With r2SCAN with hybrid band edges, we obtain for the a-Ca0.6Ti0.4O1.4/GaN insulator-semiconductor interface (remark: a learned potential made the glass; this method failed a lab check: barrier for electrons) a conduction-band offset (Ca0.6Ti0.4O1.4 minus GaN) of 1.575 eV. With HSE06, we obtain for substitutional N on the Ge site at the GaAs/Ge(001) interface (1.55·10¹⁴ at./cm²) a segregation energy relative to bulk germanium of -0.40 eV. With r2SCAN with HSE06 band edges, we obtain for ScIr on 3C-SiC(110) (remark: this method failed its lab check) an electron barrier height of -0.20 eV and a hole barrier height of 2.43 eV. Calculations on the N-terminated diamond(111)/YC2 interface with r2SCAN with HSE06 band edges (remark: this method failed its lab check) yield an electron barrier height of 0.49 eV and a hole barrier height of 4.80 eV. With r2SCAN+rVV10 with HSE06 band edges, we obtain for P-31m CaSb2O6(10-12) on Cmc21 Rb2S3(010) a valence-band offset (CaSb2O6 minus Rb2S3) of -3.43 eV and a conduction-band offset (CaSb2O6 minus Rb2S3) of -1.02 eV. With HSE06, we obtain for B_(Ge,Si) at the C49-TiSi2(010)/Si0.5Ge0.5(001) interface (1.62·10¹⁴ at./cm²) (remark: another sort of site lies lower; the Fermi level reaches a band edge; an idealized interface; the same calculation in r2SCAN failed its lab check) a Schottky barrier height for electrons of 1.03 eV and a Schottky barrier height to p-type material, φBp of -0.10 eV. With r2SCAN+rVV10 with HSE06 band edges, we obtain for Fm-3m PbSe(100) on P-4m2 InGaP2(100) [zincblende (110)] a valence-band offset (PbSe minus InGaP2) of 0.35 eV. With r2SCAN+rVV10 with HSE06 band edges, we obtain for tetragonal BiOF(001) deposited on cubic SrS(100) a valence-band offset (BiOF minus SrS) of -2.26 eV. With a dielectric-dependent hybrid+SOC, we obtain for the LaGaO3/SrHfxTi1−xO3 (x = 0.5) interface grown on LaGaO3(001) (remark: this method failed a lab check: barrier for electrons) a conduction-band offset (SrHf0.5Ti0.5O3 minus LaGaO3) of -1.121 eV. Calculations on cubic Mg2Ge(110) on an orthorhombic Sr2Si(100) substrate with r2SCAN+rVV10 yield a work of separation per unit area of 1.09 J/m², a shortest distance across the interface of 2.56 Å and a dipole potential step across the interface of 1.60 eV. Calculations on Pm-3n Nb3Ge(100) on P43212 ZnP2(001) with r2SCAN+rVV10 yield a shortest distance across the interface of 2.50 Å and a dipole potential step across the interface of -0.14 eV. With r2SCAN, we obtain for the β-Ga2O3(001)/V interface a specific interface energy γi of -1.80 J/m².